## Ag film grown at 405 K and 100 ML/s on the Pd(100) substrate strained by +2%
PBE barriers and bonds in kinetic Monte Carlo results
common logarithm of the number of islands per square centimeter: 12.88
bare seed fraction at 1 ML: 6.03 %

## Au film grown at 320 K and 0.15 ML/s on the Pd(100) substrate strained by −2%
PBE barriers and bonds in kinetic Monte Carlo results
common logarithm of the number of islands per square centimeter: 12.61
bare seed fraction at 1 ML: 4.18 %

## Rh on Rh(100), at 630 K and 0.5 ML/s
PBE barriers and bonds in kinetic Monte Carlo results
common logarithm of the number of islands per square centimeter: 12.52
bare seed fraction at 1 ML: 8.83 %

## Ag(100) homoepitaxy under +2% strain at 240 K and a deposition rate of 0.05 ML/s
PBE barriers and bonds in kinetic Monte Carlo results
common logarithm of the number of islands per square centimeter: 13.04
bare seed fraction at 1 ML: 6.56 %

## Pd on Pd(100) at +2% strain, at 720 K and 100 ML/s
PBE barriers and bonds in kinetic Monte Carlo results
common logarithm of the number of islands per square centimeter: 12.29
bare seed fraction at 1 ML: 3.00 %